Simulation summary

compound; system; theory; remark; log10 of the unblocked reaction probability per gas-surface encounter at 300 °C (no blocking by the layer)
the reaction Ru(cymene)(tmm)* → Ru(tmm)* + cymene* on Ru(0001) precovered with 10.1 H per nm²; 1.59 nm² cell, cymene: p-cymene, tmm: trimethylenemethane; harmonic transition-state theory on rev-vdW-DF2; "this method missed its lab check on clean surfaces' barriers; the search may have missed a lower arrangement of the layer; any barrier to entering the layer is left out; DFT didn't follow the whole path; may be too fast, as any rise to the separated fragments isn't counted"; -2.0
HCHO* → CH2* + O* on acac-precovered Rh(111) (1.9 acac/nm²); 1.57 nm² cell, acac: acetylacetonate; harmonic transition-state theory on RPBE//rev-vdW-DF2; any barrier to entering the layer is left out; -12.5
the reaction Al(CH3)3* → Al(CH3)2* + CH3* on Mo(321) precovered with 6.3 Br per nm²; 1.11 nm² cell; harmonic transition-state theory on r2SCAN+rVV10//rev-vdW-DF2; "the same calculation in rev-vdW-DF2 missed its lab check on clean surfaces' barriers; may be too fast, as any rise to the separated fragments isn't counted"; -0.8